| compound | symmetry | theory | result |
|---|---|---|---|
| C₁₆H₁₅NO₃ | P-1 | r²SCAN + spin-orbit coupling | valence-band spin splitting 0.00 meV; linear spin-splitting coefficient for holes 0.00 eV Å; SOC-induced conduction-band spin splitting 0.00 meV; conduction-band spin-splitting constant α 0.00 eV Å |
| C₁₂H₁₄N₄ | P-1 | r²SCAN + spin-orbit coupling | valence-band spin splitting 0.00 meV; linear spin-splitting coefficient for holes 0.00 eV Å; SOC-induced conduction-band spin splitting 0.00 meV; conduction-band spin-splitting constant α 0.00 eV Å |
| K₃AgPb₂O₆ | C2/m | r²SCAN + spin-orbit coupling | valence-band spin splitting 0.00 meV; linear spin-splitting coefficient for holes 0.00 eV Å; SOC-induced conduction-band spin splitting 0.00 meV; conduction-band spin-splitting constant α 0.00 eV Å |
| CuSc₂SbO₆ | R3 | r²SCAN + spin-orbit coupling | valence-band spin splitting 15 meV; linear spin-splitting coefficient for holes 0.11 eV Å; SOC-induced conduction-band spin splitting 0.00 meV |
| Zn₂(BO₃)(OH)·H₂O | P1 | r²SCAN + spin-orbit coupling | valence-band spin splitting 6 meV; SOC-induced conduction-band spin splitting 0.00 meV |
| Na₂CdGe₂S₆ | Cc | r²SCAN + spin-orbit coupling | valence-band spin splitting 0.00 meV; SOC-induced conduction-band spin splitting 0.00 meV |
| C7H4BrN | P21/c | r²SCAN + spin-orbit coupling | valence-band spin splitting 0.00 meV; linear spin-splitting coefficient for holes 0.00 eV Å; SOC-induced conduction-band spin splitting 0.00 meV; conduction-band spin-splitting constant α 0.00 eV Å |
| Sr2CeTa2N6 | I4/mmm | r²SCAN + spin-orbit coupling | valence-band spin splitting 0.00 meV; linear spin-splitting coefficient for holes 0.00 eV Å; SOC-induced conduction-band spin splitting 0.00 meV; conduction-band spin-splitting constant α 0.00 eV Å |
| C₂₆H₂₆Br₂O₂P₂ | P-1 | r²SCAN + spin-orbit coupling | valence-band spin splitting 0.00 meV; linear spin-splitting coefficient for holes 0.00 eV Å; SOC-induced conduction-band spin splitting 0.00 meV; conduction-band spin-splitting constant α 0.00 eV Å |
| C₁₅H₁₆Cl₂N₂Pd | P-1 | r²SCAN + spin-orbit coupling | valence-band spin splitting 0.00 meV; linear spin-splitting coefficient for holes 0.00 eV Å; SOC-induced conduction-band spin splitting 0.00 meV; conduction-band spin-splitting constant α 0.00 eV Å |
| C₁₂H₄B₂Br₂Cl₄ | C2/c | r²SCAN + spin-orbit coupling | valence-band spin splitting 0.00 meV; linear spin-splitting coefficient for holes 0.00 eV Å; SOC-induced conduction-band spin splitting 0.00 meV; conduction-band spin-splitting constant α 0.00 eV Å |
| Bi2OS2 | P4/nmm | r²SCAN + spin-orbit coupling | valence-band spin splitting 0.00 meV; linear spin-splitting coefficient for holes 0.00 eV Å; SOC-induced conduction-band spin splitting 0.00 meV; conduction-band spin-splitting constant α 0.00 eV Å |